HSE predicts that the (001) facet of MgIn8 (space group I4/mmm) (4.9 Å film) has an E_surf of 0.46 J/m2.
DFT-LDA predicts that the (11-20) facet of HgBiAs (space group P3m1) (6.1 Å film) (remark: doubtful: it includes the strain energy of another functional's geometry) has an E_surf of 0.44 J/m2.
HSEsol predicts that the (101) surface of W5Mo4 (space group I4/mmm) (11.9 Å film) (remark: doubtful: it includes the strain energy of another functional's geometry) has an E_surf of 4.21 J/m2.
EAM (force field) predicts that the (11-20) facet of Co2Pd3Ni2 (space group R3m) (3.9 Å film) has an E_surf of 1.92 J/m2.
AM05 gives the (001) facet of SrAgBi (space group Pnma) (12.7 Å film) (remark: doubtful: it includes the strain energy of another functional's geometry) an E_surf of 0.84 J/m2.
MS-B86bl gives the (11-20) facet of LaNiCuGa (space group R3m) (6.3 Å film) (remark: doubtful: it includes the strain energy of another functional's geometry) an E_surf of 1.22 J/m2.
HSE gives the (110) surface of Na3BrI2 (space group I4/mmm) (6.3 Å film) an E_surf of 0.09 J/m2.
r²SCAN-L predicts that the (100) surface of CaIr2SiGe (space group P4/nmm) (8.3 Å film) (remark: doubtful: it includes the strain energy of another functional's geometry) has an E_surf of 1.23 J/m2.
SCAN+rVV10 gives the (11-20) surface of GaAlAs2 (space group P-3m1) (7.5 Å film) (remark: doubtful: it includes the strain energy of another functional's geometry) an E_surf of 0.47 J/m2.
GGA-PBEsol predicts that the (001) facet of Ni2SnAs (space group Pmmn) (13.0 Å film) has an E_surf of 1.18 J/m2.
HSE predicts that the (11-20) facet of Pt3Cu4 (space group R3m) (6.7 Å film) (remark: doubtful: it includes the strain energy of another functional's geometry) has an E_surf of 1.85 J/m2.
vdW-DF3-opt2 gives the (101) facet of Ta5W4Zn (space group P4/mmm) (12.7 Å film) (remark: doubtful: it includes the strain energy of another functional's geometry) an E_surf of 3.46 J/m2.
r²SCAN+SOC predicts that the (10-11) facet of La4Zn2In (space group R-3m) (8.9 Å film) has an E_surf of 0.83 J/m2.
r²SCAN predicts that the (0001) facet of Fe2Co3 (space group R-3m) (12.1 Å film) has an E_surf of 2.95 J/m2.
WC predicts that the (010) surface of Ba2SrWO6 (space group C2/m) (9.0 Å film) (remark: doubtful: it includes the strain energy of another functional's geometry) has an E_surf of 1.02 J/m2.
HSEsol gives the (100) facet of TaNb6Mo2 (space group C2/m) (9.7 Å film) (remark: doubtful: it includes the strain energy of another functional's geometry) an E_surf of 3.20 J/m2.